Simulation summary

Calculations on Sr₃Ag₂Au₄ (space group C2/m, No. 12) with r2SCAN yield an interband ε2 (3 eV) of 5.5 and an interband ε2 (5 eV) of 4.4.

With r2SCAN, we obtain for Ti₆MoAl₅ (space group Cmmm, No. 65) a mean Bader charge (Ti) of 0.89 e, a mean Bader charge (Mo) of -1.34 e and a mean Bader charge (Al) of -0.80 e.

Calculations on Y6GeSi2S3 (space group C2/m) with r2SCAN yield a mean Bader charge (Y) of 1.77 e, a mean Bader charge (Ge) of -1.99 e, a mean Bader charge (Si) of -2.01 e and a mean Bader charge (S) of -1.53 e.

Calculations on BaCuPdF6 (space group C2) with r2SCAN yield a hole mass (at 15° from a) of 46 m_e.